Computed values

[our DFT code (PBE-D3)] Zn ZIF with Cl at position 2 and H at 4 and 5: elastic stiffness under uniform volumetric strain = 8.96 GPa, refractive index (RI) = 1.352, ε(0) = 2.08
[r2SCAN+rVV10] caesium hafnium iodide (P-3m1): enthalpy of formation = -1.44 eV per atom
[r2SCAN+rVV10] PbPdTi (F-43m): total magnetic moment per atom = 0.00 μB per atom
[r²SCAN] PtPd2Hf (P4/mmm), (111) surface plane: ΔE_ads of undissociated CH4 at the r²SCAN level = -0.10 eV, r2SCAN dissociative adsorption energy of CH4 (adjacent fragments) = 0.09 eV
[r²SCAN] Ca3Si4 (P21/m): total magnetic moment per atom = 0.00 μB per atom
[r²SCAN] Hf2ON2 (Ibca): atomic volume = 12.7 Å3/atom
[r²SCAN] ZnS (Pnma): enthalpy of formation = -0.86 eV per atom; vs expt.: ZnS (phase not stated): formation enthalpy = -205.98 kJ/mol (298.15 K)
[our DFT code (PBE-D3)] Cd zeolitic imidazolate framework (position 2: Br, positions 4 and 5: F): refractive index (RI) = 1.345, ε(0) = 2.21, ρ_calc = 1.60 g/cc
[r²SCAN] TlPtPd2Ra2 (Cm): atomic volume = 28.9 Å3/atom
[r2SCAN+rVV10] AlAgSeS (P3m1), (11-21) surface plane: surface energy γ = 0.60 J m⁻²
[r2SCAN+rVV10] RuRa2H6 (P63mc), (10-11) surface plane: surface energy γ = 0.79 J m⁻²
[HSE06, with the vacuum from r2SCAN+rVV10] half-Heusler PtHfGe, (111) surface plane: ionisation potential at the HSE06 level = 4.46 eV, EA (HSE06) = 2.94 eV
[our DFT code (r2SCAN)] lithium-doped CuInSe2 containing 30 mol% CuGaSe2, with a dopant concentration of 10^19 cm⁻³, grown at 580 °C with anion and copper shares of 0.9 and 0.75 respectively: acceptor transition level relative to the VBM = 0.0393 eV, log10 of the compensating charge density in e/cm³ = 17.82, chemical potential excess over saturation = -0.460 eV
[r2SCAN+rVV10] PdCa2H4 (I4/mmm), (110) surface plane: surface energy γ = 0.90 J m⁻²
[HSE] Al3ScO6 (R3): calculated minimum direct band gap = 7.22 eV
[DFT-LDA] Al3BO6 (P21): enthalpy of formation = -3.24 eV per atom
[r²SCAN] AuTl (P4/nmm): calculated electronic band gap = 0.00 eV; vs expt.: AuTl (phase not stated): band gap = 0 eV (a metal, no gap)
[r²SCAN] LuOCl (P4/nmm): total magnetic moment per atom = 0.00 μB per atom
[VASP (PBEsol with hybrid band edges)] GaAs:Be (N_Be = 10^18.7 cm⁻³, T_growth = 900 °C, anion share = 0): log₁₀(p/cm⁻³) = 18.70, acceptor transition level relative to the VBM = 0.0202 eV, log10 of the compensating charge density in e/cm³ = 14.78, chemical potential excess over saturation = -0.378 eV
[r²SCAN] ZrSnTe (P4/nmm): crystal density = 7.61 g/cc, E_coh per atom = 4.52 eV per atom, total density of states (TDOS) at E_F = 0.221 per eV per atom; vs expt.: density = 7.826 g/cm³ (tetragonal, calculated from X-ray cell)
[vdW-DF-cx] Cu2WSe4 (I-42m): total magnetic moment per atom = 0.00 μB per atom
[evGW0] BaBr2O3 (R3m): calculated electronic band gap = 6.69 eV
[r²SCAN] TiN: the TiN(001) surface with 1 C, 1 O and 2 H added, and 1 Ti removed, structure a44e29: energy difference ΔE with respect to the starting configuration = -1.67 eV
[VASP (PBEsol)] MoS2:Nb (N_Nb = 10^20.7 cm⁻³, T_growth = 1100 °C, anion share = 0.7): log₁₀(p/cm⁻³) = 20.70, log₁₀ of the solubility C_sol in cm⁻³ = 20.90, chemical potential excess over saturation = -0.155 eV